First-principles data

Formula  System  Method  Remark  Intensity-weighted centroid of the harmonic frequencies [cm⁻¹]
α-cristobalite SiO2(101) surface with 4.9 single silanol groups per nm²  band of the C-C stretch of CH3 bonded to C (mixed with the rock of CH3 bonded to C; the higher in wavenumber of 2 such; 3 modes per cell) at the reacting site after the step O-H* + Hf(OiPr)4 → O-Hf(OiPr)3* + iPrOH, 1.6 nm² cell  rev-vdW-DF2  such values missed their lab check in r2SCAN+rVV10; the product may have lower forms  1124